First-principles data

* HfZrN₂O (I4mm): LDA (remark: doubtful: it includes the strain energy of another functional's geometry) ΔH_mix relative to Hf₂N₂O (I4/mmm) and Zr₂N₂O (I4/mmm) 0.963 meV/atom